First-principles data

RPBE//r2SCAN+rVV10 gives the reaction O-H* + MoO2Cl2 → O-MoO2Cl* + HCl (first ligand exchange) on hydroxylated MgO(111) (bridging OH coverage 13.1 nm⁻²) (in-plane supercell area 0.91 nm²) (remark: r2SCAN+rVV10 missed its lab check on barriers) an activation barrier relative to the adsorbed state of 0.39 eV, an ETS relative to separated reactants of 0.25 eV, a reverse activation energy from an intermediate of 0.68 eV and an effective energy barrier including the desorption step (largest climb from any state to any later state) of 0.39 eV.
ωB97M-V/SMD//B3LYP-D4 with no outer waters predicts that the aqueous equilibrium [Si(C6H4O2)(OH)3]⁻ + C6H6O2 ⇌ [Si(C6H4O2)2(OH)]⁻ + 2 H2O (ligand, in any protonation state: catecholate) (remark: not checked against measurements, and ωB97M-V/SMD's mean absolute error on binding constants is 8.1 log units) has a log Keq at 25 °C of 4.8 and a standard-state reaction Gibbs free energy (25 °C) of -27.2 kJ mol⁻¹.
optB88-vdW//rev-vdW-DF2 predicts that HCN adsorbed on Si-terminated IrSi(011) (axes b < a < c) (remark: the same calculation in rev-vdW-DF2 missed its lab check) has a chemisorption or physisorption energy (negative if bound) of -1.15 eV and a formation energy w.r.t. CH4(g) + NH3(g) + H2(g) of 1.94 eV.
PBEsol (partly with r2SCAN force constants) + T-matrix and Boltzmann transport predicts that molybdenum substituting for zinc in wurtzite ZnO (1×10²⁰ cm⁻³ of defects in the +4 charge state, neglecting phonon-carrier scattering) (remark: the same calculation in r2SCAN missed its lab check on dopants that give free carriers; the defect's scattering is probably a little low; the change in the bonds probably reaches beyond the atoms calculated; the longest shear waves are probably too slow; rough, as a distortion around the defect is nearly unstable) has a mean phonon-defect scattering rate τ⁻¹ at a frequency of 0.5 THz of 0.63 ns⁻¹ and a mean phonon-defect scattering rate τ⁻¹ at a frequency of 1 THz of 7.2 ns⁻¹.